Calculated properties

an adatom of O on free-standing monolayer MoSi2N4 by rev-vdW-DF2 → favored charge state with the Fermi energy at the gap centre -1 e
Hf0.5Zr0.5O2:Ce (Pca2₁, Ce on 25% of cation sites), cell and ions relaxed to zero stress, single Hf12Zr12Ce8O64 SQS cell, single-domain state, 1 along the long axis, 3 along P measured from the fluorite phase by PBEsol (remark: not checked against measurements) → 31 component of the piezoelectric strain tensor d 0.5 pm/V, 32 component of the piezoelectric strain tensor d -1.7 pm/V, 15 component of the piezoelectric strain tensor d -0.2 pm/V, 24 component of the piezoelectric strain tensor d 11.0 pm/V
amorphous phase of InGaZnO4 (270 K/ps quench), O atom (bonded to 1 In and 2 Zn; 2.55 Å from the defect) at an O vacancy holding one H (charge -1; as H on metal; the missing O was bonded to 1 In, 1 Ga and 2 Zn; nearest metals Zn at 1.7 Å, Zn at 1.8 Å, Ga at 1.8 Å, In at 2.6 Å and Zn at 3.3 Å) by LAK on r²SCAN geometries (remark: such values missed their lab check; a learned potential made the glass; it may ionize in a larger cell; metals trap two of the electrons, and in HSE06 such forms are almost never as stable as charge +1) → ¹⁷O quadrupolar coupling constant C_Q 3.04 MHz
Si, Al interstitial, [defect] = 1×10²⁰ cm⁻³, q = +1, ignoring scattering from mobile carriers by r²SCAN + T-matrix and Boltzmann transport (remark: this method missed its lab check on dopants that give free carriers) → lattice contribution to the thermal conductivity at 200 K 170 W/m·K, lattice contribution to the thermal conductivity at 400 K 79.7 W/m·K, lattice contribution to the thermal conductivity at 600 K 53.3 W/m·K